{"compound": "NdCoH6", "space_group": "R-3m", "method": "r²SCAN+rVV10", "energy separation to the next conduction band at the CBM [eV]": 2.83, "minimum splitting between the top two valence bands near the VBM [eV]": 0.00, "smallest principal effective mass of holes [mₑ]": 6.88, "mh* along the heaviest direction [mₑ]": 7.18, "energy separation between the VBM and the opposite-spin valence band edge [eV]": 0.00, "vertical energy spacing from the valence band edge to the next band below [eV]": 0.37}
{"compound": "Ag2GeSe2S", "space_group": "Cmc2_1", "method": "HSE06+D3", "calculated band gap [eV]": 1.2}
{"compound": "Sn3Zn4K3Rb3Se13", "space_group": "R3m", "method": "r²SCAN+rVV10", "G-modulus [GPa]": 8, "E-modulus [GPa]": 19}
{"compound": "MgCaS2", "space_group": "R-3m", "method": "r²SCAN+rVV10", "ρ [g cm⁻³]": 2.67, "E_hull (compound itself excluded from the hull) [meV per atom]": 28, "cohesive energy (E_coh) [eV atom⁻¹]": 4.61}
{"compound": "VTi3C4", "space_group": "R-3m", "system": "neutral point defect v_C", "method": "r2SCAN", "vacancy-induced change in total magnetic moment [μ_B]": 0.00}
{"compound": "Zn12Er", "space_group": "I4/mmm", "method": "r2SCAN", "G-modulus [GPa]": 62, "E-modulus [GPa]": 154}
{"compound": "Al4RhSm2Ge2", "space_group": "I4/mmm", "system": "(001)-oriented surface", "method": "r2SCAN", "surface energy σ [J m-2]": 0.9}
{"compound": "VAl8", "space_group": "I4/mmm", "method": "r2SCAN", "maximum local magnetic moment [μ_B]": 1.76, "saturation magnetization [T]": 0.00, "abs(P(EF)) [%]": 0.00, "ferromagnetic stabilization energy relative to the lowest competing magnetic order [meV per magnetic atom]": -22}
{"compound": "Ti2ON2", "space_group": "Cmc21", "method": "HSE06", "calculated Eg^dir [eV]": 3.34}
{"compound": "Fe4Ni15Sn", "space_group": "P4/mmm", "method": "r2SCAN", "ρ [g cm⁻³]": 9.06, "E_hull (compound itself excluded from the hull) [meV per atom]": 13, "cohesive energy (E_coh) [eV atom⁻¹]": 4.68, "DOS(EF) [per eV per atom]": 0.56}
{"compound": "GaNiLa2", "space_group": "P2_1/m", "system": "point defect Be_i", "method": "r2SCAN", "remark": "with one Ni atom pushed out of its site", "change in cell volume induced by one extra beryllium atom [Å³]": 11.0}
{"compound": "GaKTe2", "space_group": "I-42d", "method": "HSE06", "calculated band gap [eV]": 2.1}